Simulation summary

compound, case, functional, remark, alloy formation energy referenced to the corresponding BiSbTe3 and ScSbTe3 sheets [meV atom⁻¹]
BiSb2ScTe6, sheet, HSE06, doubtful: it includes the strain energy of another functional's geometry, -6.804